First-principles data

1. OV⁰ in 3C-SiC with back C at (−1, +1, +0.5)% strain: ΔSCF r2SCAN with Berry-phase dipoles Stark dipole (z component) -0.410 D
2. OV (q = 0) with three side-site C atoms in zinc-blende SiC under applied strain components of −1.5%, −1.5% and +1%: ΔSCF r2SCAN with Berry-phase dipoles Stark dipole (z component) -0.878 D